CoNi3 [P63/mmc, #194] by r²SCAN → ρ_calc 9.21 g/cm^3, energy relative to competing phases 37 meV per atom, cohesion energy 4.65 eV per atom, DOS at the Fermi level 1.29 per eV per atom
InSb-I by r²SCAN+rVV10 → ρ_calc 5.65 g/cm^3, energy relative to competing phases -185 meV per atom, cohesion energy 2.91 eV per atom; vs measured: density 5.78 g/cm³ (cubic), cohesive energy 523 kJ/mol
YSiS [P4/nmm] by r²SCAN → ρ_calc 4.08 g/cm^3, energy relative to competing phases 120 meV per atom, cohesion energy 5.35 eV per atom, DOS at the Fermi level 0.33 per eV per atom
Y2AlTeSeBr5 [C2, #5] by r²SCAN → ρ_calc 3.83 g/cm^3, energy relative to competing phases 31 meV per atom, cohesion energy 4.10 eV per atom
Ni3CdZn2Al12 [I4/mcm, #140] by r²SCAN → ρ_calc 4.42 g/cm^3, energy relative to competing phases 68 meV per atom, cohesion energy 3.60 eV per atom, DOS at the Fermi level 0.32 per eV per atom
BiRuIrTeSeS [P21, #4] by optB86b-vdW → ρ_calc 10.30 g/cm^3, energy relative to competing phases 72 meV per atom
CaY3O2N2 [P4/mmm, #123] by r²SCAN → ρ_calc 5.37 g/cm^3, energy relative to competing phases 54 meV per atom, cohesion energy 6.27 eV per atom, DOS at the Fermi level 0.15 per eV per atom
ReB2-type WB2 [P63/mmc, #194], spin-paired calculation by r²SCAN → ρ_calc 11.93 g/cm^3, cohesion energy 7.15 eV per atom, DOS at the Fermi level 0.107 per eV per atom; vs measured: WB2 (phase not stated): density 13 g/cm³